Computed values

According to r²SCAN, Li$_2$N$_7$Zr$_5$ in C2/m has a line resistivity at 8 nm linewidth and 300 K (square cross-section, r2SCAN) of 92.4 μΩ-cm.

According to r²SCAN, Mg6HfN2 in P-3m1 has a line resistivity at 8 nm linewidth and 300 K (square cross-section, r2SCAN) of 16.6 μΩ-cm.

At the r²SCAN level, GeLiZn in P-6m2 shows a line resistivity at 8 nm linewidth and 300 K (square cross-section, r2SCAN) of 34.6 μΩ-cm.

According to r²SCAN, ScZrN2 in R-3m has a line resistivity at 8 nm linewidth and 300 K (square cross-section, r2SCAN) of 26.1 μΩ-cm.

At the r²SCAN level, MgZn2-type ScTc$_2$ shows a line resistivity at 8 nm linewidth and 300 K (square cross-section, r2SCAN) of 80.5 μΩ-cm.

According to r²SCAN, As$_2$CaNi$_2$ in I4/mmm has a line resistivity at 8 nm linewidth and 300 K (square cross-section, r2SCAN) of 25.5 μΩ-cm.

At the r²SCAN level, As$_4$BrRb$_3$Zn$_4$ in P4/mmm shows a line resistivity at 8 nm linewidth and 300 K (square cross-section, r2SCAN) of 31.0 μΩ-cm.

According to r²SCAN, B$_6$SZr$_4$ in P-6m2 has a line resistivity at 8 nm linewidth and 300 K (square cross-section, r2SCAN) of 32.0 μΩ-cm.

According to r²SCAN, NiAs-type PtSn in P63/mmc has a line resistivity at 8 nm linewidth and 300 K (square cross-section, r2SCAN) of 16.3 μΩ-cm.

According to r²SCAN, Al$_3$CuSrZn in P-6m2 has a line resistivity at 8 nm linewidth and 300 K (square cross-section, r2SCAN) of 23.9 μΩ-cm.

At the r²SCAN level, AgB$_3$HfMg in P-3m1 shows a line resistivity at 8 nm linewidth and 300 K (square cross-section, r2SCAN) of 21.5 μΩ-cm.

At the r²SCAN level, O$_4$Pt$_3$Zn in P2/m shows a line resistivity at 8 nm linewidth and 300 K (square cross-section, r2SCAN) of 11.7 μΩ-cm.

According to r²SCAN, DyGa$_2$Sn$_{14}$ in F-43m has a line resistivity at 8 nm linewidth and 300 K (square cross-section, r2SCAN) of 141.9 μΩ-cm.

At the r²SCAN level, InNi$_3$Sn$_2$ in P6/mmm shows a line resistivity at 8 nm linewidth and 300 K (square cross-section, r2SCAN) of 10.0 μΩ-cm.

According to r²SCAN, SrCuSi in P63/mmc has a line resistivity at 8 nm linewidth and 300 K (square cross-section, r2SCAN) of 23.6 μΩ-cm.

According to r²SCAN, Dy$_2$PbPd$_2$ in P4/mbm has a line resistivity at 8 nm linewidth and 300 K (square cross-section, r2SCAN) of 24.6 μΩ-cm.

At the r²SCAN level, O$_5$Sc$_4$ in I4/m shows a line resistivity at 8 nm linewidth and 300 K (square cross-section, r2SCAN) of 30.1 μΩ-cm.

According to r²SCAN, GaSnSr in P3m1 has a line resistivity at 8 nm linewidth and 300 K (square cross-section, r2SCAN) of 107.9 μΩ-cm.

According to r²SCAN, H$_2$Li$_2$Pd in I4/mmm has a line resistivity at 8 nm linewidth and 300 K (square cross-section, r2SCAN) of 26.5 μΩ-cm.

According to r²SCAN, Ga$_2$In$_6$Ni$_9$Sn in P6/mmm has a line resistivity at 8 nm linewidth and 300 K (square cross-section, r2SCAN) of 8.3 μΩ-cm.

According to r²SCAN, GaNi$_3$Te$_2$ in P6$_3$/mmc has a line resistivity at 8 nm linewidth and 300 K (square cross-section, r2SCAN) of 24.1 μΩ-cm.

At the r²SCAN level, B$_2$C$_2$Tb in P4/mbm shows a line resistivity at 8 nm linewidth and 300 K (square cross-section, r2SCAN) of 34.3 μΩ-cm.

According to r²SCAN, NaO$_6$SrTa$_2$ in R-3 has a line resistivity at 8 nm linewidth and 300 K (square cross-section, r2SCAN) of 47.9 μΩ-cm.

At the r²SCAN level, C$_2$NTaW$_2$ in Amm2 shows a line resistivity at 8 nm linewidth and 300 K (square cross-section, r2SCAN) of 59.7 μΩ-cm.

According to r²SCAN, H$_2$SSc$_2$ in P6$_3$/mmc has a line resistivity at 8 nm linewidth and 300 K (square cross-section, r2SCAN) of 49.5 μΩ-cm.

According to r²SCAN, C54 titanium disilicide in Fddd has a line resistivity at 8 nm linewidth and 300 K (square cross-section, r2SCAN) of 22.4 μΩ-cm.

According to r²SCAN, Au$_9$RhY$_5$ in Cm has a line resistivity at 8 nm linewidth and 300 K (square cross-section, r2SCAN) of 37.6 μΩ-cm.

According to r²SCAN, Sc4Mo5C9 in P-6m2 has a line resistivity at 8 nm linewidth and 300 K (square cross-section, r2SCAN) of 82.0 μΩ-cm.

At the r²SCAN level, Hf$_2$Os$_8$Sc$_4$TaW in P4/mmm shows a line resistivity at 8 nm linewidth and 300 K (square cross-section, r2SCAN) of 34.5 μΩ-cm.

At the r²SCAN level, B$_8$Os$_3$W in P6$_3$/mmc shows a line resistivity at 8 nm linewidth and 300 K (square cross-section, r2SCAN) of 9.9 μΩ-cm.

At the r²SCAN level, Dy2InGe2 in P4/mbm shows a line resistivity at 8 nm linewidth and 300 K (square cross-section, r2SCAN) of 55.1 μΩ-cm.

According to r²SCAN, Al$_3$Dy$_3$Ge$_2$Ni in P-62m has a line resistivity at 8 nm linewidth and 300 K (square cross-section, r2SCAN) of 59.1 μΩ-cm.